Computed values

CdHfF$_6$ (space group Fm$\bar{3}$m, cubic), in the unit cell of ZnHfF$_6$ by HSE06 hybrid DFT (remark: doubtful: two programs disagree under PBEsol) => calculated electronic band gap 7.98 eV